| Formula | Case | Functional | Remark | 100 eV total electron ionisation (EI) cross-section [Å²] | 200 eV total electron ionisation (EI) cross-section [Å²] | 500 eV total electron ionisation (EI) cross-section [Å²] | 1000 eV total electron ionisation (EI) cross-section [Å²] |
|---|---|---|---|---|---|---|---|
| gaseous LaCl3(NCMe) | name: (acetonitrile)trichlorolanthanum | binary-encounter-Bethe (BEB) theory on G0W0 levels//ωB97X-D3(BJ) | not checked against measurements | 21.7 | 16.7 | 9.59 | 5.75 |
| gaseous NbCl5(NHMe2) | name: pentachloro(dimethylamine)niobium | binary-encounter-Bethe (BEB) theory on Hartree-Fock orbitals with an ωB97M-V threshold | not checked against measurements | 25.3 | 20.0 | 11.7 | 7.05 |